Simulation summary

Crystal & Space group & Case & Method & Remark & Conduction-band effective mass [m0] \\
\hline
HfZr3O8 & P1, no. 1 & - & r²SCAN & - & 1.46 \\
Ga2YAl2N5 & Cm, no. 8 & - & GGA-PBEsol & doubtful & 0.41 \\
Ca2TiSnO6 & R3, no. 146 & - & PBEsol+U & - & 0.76 \\
In2SeS & P-3m1 & sheet, 1 layer & PBEsol+D3 & - & 0.21 \\
In4TeSeS2 & Pm, no. 6 & - & r²SCAN+D3(BJ) & - & 0.16 \\
In4Ga2ScAlN8 & C2, no. 5 & - & DFT-LDA & - & 0.16 \\
PbCdTe2 & R3m, no. 160 & - & DFT-LDA & - & 0.28 \\
Al3PAs2 & Imm2, no. 44 & - & GGA-PBE & doubtful & 0.33 \\